First-principles data

transition-state theory on optB88-vdW//r2SCAN+rVV10 gives H2 adsorbed on amorphous SiO2 with 4.1 OH per nm², carrying the product of O-H* + Ru(EtCp)(dmpd) → O-Ru(EtCp)* + Hdmpd (1.45 nm² cell, gas at 10 Pa) (remark: not checked against measurements; one patch of a glass that a learned potential made; the precursor's own reaction is doubtful; the slab has a lower form) a log10 θ_mol,eq (fractional, non-reactive) at 250 °C of -7.7.
transition-state theory on r2SCAN+rVV10 gives RuO4 adsorbed on a full inhibitor layer of acetic acid (bound by AcOH + NH2* → C2H3O2* + NH3; 4.3 per nm²), less one molecule per cell, on amorphous Si3N4 with 4.3 NH2 and 4.3 NH per nm² (1.16 nm² cell, gas at 10 Pa) (remark: not checked against measurements; one patch of a glass that a learned potential made; the slab has a lower form; with estimated vibrations) a log10 θ_mol,eq (fractional, non-reactive) at 250 °C of -5.7.
transition-state theory on rev-vdW-DF2//r2SCAN+rVV10 gives (1,3-cyclohexadiene)(p-cymene)ruthenium adsorbed on a full inhibitor layer of aniline (bound by aniline → C6H6N* + ½ H2; 1.9 per nm²), less one molecule per cell, on bare Ru(0001) (1.57 nm² cell, gas at 10 Pa) (remark: not checked against measurements; crowded by its periodic images; with estimated vibrations) a log10 θ_mol,eq (fractional, non-reactive) at 250 °C of 0.0.